DFT (PBEsol) run on diniobium carbide (Nb₂C) (space group Pnma, #62), -0.8% [010] uniaxial strain finished: longest distance from Nb to its first shell of neighbours = 2.222 Å, mean transverse strain = 0.187 %
DFT (PBE) run on NbWMo2 (space group Pm), +1.5% biaxial strain in the (001) plane finished: longest distance from Nb to its first shell of neighbours = 2.835 Å, strain normal to the (001) plane = -1.373 %
DFT (PBEsol) run on Cr1 N3 Nb1 Zr1 (space group Imm2, #44) finished: longest distance from Nb to its first shell of neighbours = 2.251 Å
DFT (PBEsol) run on TaNbN (space group Cm), +3% biaxial strain in the (001) plane finished: longest distance from Nb to its first shell of neighbours = 2.181 Å, strain normal to the (001) plane = -2.431 %
DFT (PBEsol) run on ordered Hf₀.₅Ti₀.₅NbN₂ (space group Pmm2, #25) finished: longest distance from Nb to its first shell of neighbours = 2.258 Å
DFT (r2SCAN) run on ordered Hf₀.₅Zr₀.₅NbN₂ (space group Pmm2, #25), -2% equibiaxial strain in (001) finished: longest distance from Nb to its first shell of neighbours = 2.252 Å, strain normal to the (001) plane = 1.229 %